Calculated properties

Within DFT (r2SCAN), a Zn atom (with a share of the trapped electrons; neighbours O at 2.01, 2.05 and 2.21 Å; nearest metal Zn at 2.68 Å; 2.54 Å from the defect) at interstitial H (charge -1; as a hydroxyl; nearest metals In at 2.3 Å, Zn at 2.4 Å, Zn at 2.5 Å, Zn at 2.5 Å and Zn at 2.6 Å) in a-InZnO (In:Zn = 1:5) (remark: not checked against measurements; a learned potential made the glass; metals trap two of the electrons, and in HSE06 such forms are almost never as stable as charge +1; without the cell's charged background, about 0.2 eV higher per unit of positive charge; with the core hole its sign may differ) is found to have a Zn 1s binding energy shift in the initial-state approximation, relative to the Zn mean in the pristine film of 1.14 eV and a Zn 1s binding energy shift in the initial-state approximation, relative to the same atom without the defect of 0.19 eV.

diffusion of the interstitial O along the Σ3 (111)[1-10] symmetric tilt grain boundary in CsCl-type RuAl was studied in DFT (r2SCAN) (remark: not checked against measurements), where its defect segregation energy, E_seg, from the RuAl bulk to the boundary (negative for attraction) equals -0.61 eV.

Within PBE0-D3(BJ)//ωB97X-D3(BJ), the gas-phase ion-pair formation e⁻ + Co(CO)(NO)(PH3) → Co(CO)(PH3)⁺ + NO⁻ + e⁻ (remark: not checked against measurements) is found to have a thermochemical reaction threshold ΔE(0 K) of 7.74 eV.

Within PBE0-D3(BJ)/SMD//B3LYP-D4, the aqueous oxidation of the Si-Si bond of Si(OSiH3)(SiH3)2-SiH3 (a cluster model of silicon under its native oxide) by peracetic acid (3 further explicit waters, etchant at 1 mol/L, multistep oxidation) (remark: this method missed its lab check; in ωB97M-V/SMD it lies below a neighboring minimum, so is no barrier from that side) is found to have a free energy of TS1 with respect to the isolated reactants at 25 °C (Si–O formation with 2 H transfers) of 71.1 kJ mol⁻¹.

Within r2SCAN+rVV10, (Ga, F)-codoped Hf₀.₅Zr₀.₅O₂ in the antipolar Pbca structure (6.25% cation and 3.12% anion substitution, respectively) (stress-free, one quasi-random Hf15Zr15Ga2O62F2 cell) is found to have a cell volume normalized per cation site of 33.06 Å^3.

Within r2SCAN ΔSCF on r2SCAN+rVV10 geometries, a Ta atom (bonded to 4 N) of gaseous (tert-butylimido)tris(dimethylamido)tantalum (Ta(NtBu)(NMe2)3) (isolated molecule) (remark: its lab check passed, but lacked some of these elements; its calibration, in a metal, may not carry over; less sure for a transition metal in a compound) is found to have a Ta 4f7/2 ionization potential (IP, relative to vacuum, aligned to one experimental line) of 29.01 eV.

Within ωB97X-D3(BJ), gaseous BeMe⁻ (singlet, anion of: methylberyllium) is found to have a Hirshfeld charge q(Be) of -0.53 e and a Hirshfeld charge on the CH₃ ligand of -0.47 e.

The reaction MoO2(acac)2 → MoO(acac)2* + O* (MoO2(acac)2 = bis(acetylacetonato)dioxomolybdenum) at a full inhibitor layer of butanethiol (bound by BuSH → C4H9S* + ½ H2; 5.9 per nm²), less one molecule per cell, on bare Mo(110) (1.54 nm² cell, gas at 10 Pa) was studied in transition-state theory on optB88-vdW//r2SCAN+rVV10 (remark: not checked against measurements; from a constrained structure, not a true saddle; the inhibitors move aside, over an unknown barrier; the top may be a constrained point on the way into the layer; with estimated vibrations), where its log10 of the net turnover frequency in s⁻¹ at 150 °C, neglecting competing reactions equals -22.4, its log10 of the net turnover frequency in s⁻¹ at 250 °C, neglecting competing reactions equals -18.6 and its log10 of the net turnover frequency in s⁻¹ at 350 °C, neglecting competing reactions equals -16.0.